DFT results

With PBEsol, we obtain for tetrataenite (NiFe) an electronic density of states near the Fermi level (within about 0.2 eV) of 0.636 states/eV per atom, an average v_F of 4.565 10⁵ m/s, a spin polarization around the Fermi energy of -31.71 %, a Hill shear modulus of 101.3 GPa, a Young's modulus E in the Hill approximation of 260.9 GPa and an elastic constant C11 of 385.8 GPa. Calculations on tetragonal FePtNi3 (I4mm) ((001) biaxial strain, ε = -2%) with PBE yield an electronic density of states near the Fermi level (within about 0.2 eV) of 1.245 states/eV per atom, a spin polarization around the Fermi energy of -64.97 %, a maximum local spin moment of 2.723 Bohr magnetons, an energy difference ΔE with respect to the unstrained lattice of 8.299 meV/atom and a ⟨σ_∥⟩ (tension positive) of -5.909 GPa. Calculations on monoclinic Co2AgCu (P2/m) ((001) biaxial strain, ε = +2.25%) with PBEsol yield an electronic density of states near the Fermi level (within about 0.2 eV) of 1.102 states/eV per atom, an average v_F of 2.842 10⁵ m/s, a spin polarization around the Fermi energy of -71.40 %, a maximum local spin moment of 1.700 Bohr magnetons and a ⟨σ_∥⟩ (tension positive) of 7.530 GPa. Calculations on cubic MgAl2 (Fd-3m) (+1.5% biaxial strain in (001), no Poisson relaxation) with PBE yield an electronic density of states near the Fermi level (within about 0.2 eV) of 0.356 states/eV per atom, an energy difference ΔE with respect to the unstrained lattice of 3.447 meV/atom and a ⟨σ_∥⟩ (tension positive) of 1.911 GPa. Calculations on NiAs-type CuSn with PBEsol yield an electronic density of states near the Fermi level (within about 0.2 eV) of 0.313 states/eV per atom and an average v_F of 11.34 10⁵ m/s. With PBEsol, we obtain for monoclinic Li4MgPbO4 (C2/m) an electronic density of states near the Fermi level (within about 0.2 eV) of 0.131 states/eV per atom. Calculations on tetragonal Ag2Cd (I4/mmm) with PBE+D4 yield an electronic density of states near the Fermi level (within about 0.2 eV) of 0.271 states/eV per atom. Calculations on Bh CoPt (P-6m2) (at a pressure of 8 GPa) with LAK yield an electronic density of states near the Fermi level (within about 0.2 eV) of 0.761 states/eV per atom, an average v_F of 4.614 10⁵ m/s, a spin polarization around the Fermi energy of -65.70 % and a maximum local spin moment of 2.123 Bohr magnetons. Experiment gives CoPt (CuAuI type, P4/mmm) at ambient pressure an ordered moment of 1.6 μB (for Co, atomically ordered). With LAK, we obtain for Co2Ir2GeSi3 (Pm) an electronic density of states near the Fermi level (within about 0.2 eV) of 0.174 states/eV per atom. With r2SCAN, we obtain for monoclinic Ni4SiGe3 (Pm) ((001) biaxial strain, ε = +3%) an electronic density of states near the Fermi level (within about 0.2 eV) of 0.274 states/eV per atom. With LDA (VWN), we obtain for Ni2Cu (I4/mmm) (+2% biaxial strain in the (001) plane) an electronic density of states near the Fermi level (within about 0.2 eV) of 1.462 states/eV per atom, an average v_F of 2.181 10⁵ m/s, a spin polarization around the Fermi energy of -69.59 % and a maximum local spin moment of 0.456 Bohr magnetons. Calculations on tetragonal Ag2Cu2PF (P4mm) (at a pressure of 10 GPa) with PBE yield an electronic density of states near the Fermi level (within about 0.2 eV) of 0.236 states/eV per atom. Calculations on Lu3NiGa5 (P-62m) (+1% uniaxial strain along [0001]) with LDA yield an electronic density of states near the Fermi level (within about 0.2 eV) of 0.275 states/eV per atom. Calculations on TiMoAl4 (Amm2) (-2% biaxial strain in the (010) plane) with PBEsol yield an electronic density of states near the Fermi level (within about 0.2 eV) of 0.670 states/eV per atom, an energy difference ΔE with respect to the unstrained lattice of 7.538 meV/atom and a ⟨σ_∥⟩ (tension positive) of -3.612 GPa. With SCAN, we obtain for hexagonal AgCo (P-6m2) an electronic density of states near the Fermi level (within about 0.2 eV) of 0.461 states/eV per atom, an average v_F of 5.929 10⁵ m/s, a spin polarization around the Fermi energy of -45.69 % and a maximum local spin moment of 1.941 Bohr magnetons. With r2SCAN, we obtain for orthorhombic In3Sn (Cmmm) (+1.5% biaxial strain in (010), no Poisson relaxation) an electronic density of states near the Fermi level (within about 0.2 eV) of 0.442 states/eV per atom, an average v_F of 10.38 10⁵ m/s, an energy difference ΔE with respect to the unstrained lattice of 3.781 meV/atom and a ⟨σ_∥⟩ (tension positive) of 1.492 GPa. With WC, we obtain for tetragonal CuMnP (P4/nmm) (uniaxial ε_[100] = +2.4%, ε_⊥ = 0) an electronic density of states near the Fermi level (within about 0.2 eV) of 0.253 states/eV per atom and a maximum local spin moment of 3.170 Bohr magnetons. Calculations on Mg (C2/m) with revPBE (remark: doubtful) yield an electronic density of states near the Fermi level (within about 0.2 eV) of 0.444 states/eV per atom and an average v_F of 8.854 10⁵ m/s. Calculations on hexagonal WNbS4 (P-6m2) with rev-vdW-DF2 yield an electronic density of states near the Fermi level (within about 0.2 eV) of 0.435 states/eV per atom. Calculations on tetragonal Pb2HfNbO6 (P4/mmm) (applied [110]–[001] shear of +6.75%) with PBE yield an electronic density of states near the Fermi level (within about 0.2 eV) of 0.304 states/eV per atom, an energy difference ΔE with respect to the unstrained lattice of 4.426 meV/atom and a shear stress of 2.441 GPa. With PBE, we obtain for Co6PbSb (P4/mmm) an electronic density of states near the Fermi level (within about 0.2 eV) of 1.669 states/eV per atom, a spin polarization around the Fermi energy of -79.28 % and a maximum local spin moment of 1.171 Bohr magnetons. Calculations on trigonal CSi3 (P3m1) with PBEsol yield an electronic density of states near the Fermi level (within about 0.2 eV) of 0.251 states/eV per atom, an average v_F of 5.561 10⁵ m/s, a Hill shear modulus of 56.73 GPa, a Young's modulus E in the Hill approximation of 144.9 GPa, an elastic constant C11 of 143.7 GPa and an elastic constant C12 of 52.02 GPa. With rSCAN, we obtain for 3C-silver (at a pressure of 6 GPa) an electronic density of states near the Fermi level (within about 0.2 eV) of 0.248 states/eV per atom and an average v_F of 14.99 10⁵ m/s. Calculations on trigonal WMoCSi (P3m1) ((0001) biaxial strain, ε = -2%) with PBE yield an electronic density of states near the Fermi level (within about 0.2 eV) of 0.401 states/eV per atom, an average v_F of 4.167 10⁵ m/s, an energy difference ΔE with respect to the unstrained lattice of 16.26 meV/atom and a ⟨σ_∥⟩ (tension positive) of -10.21 GPa.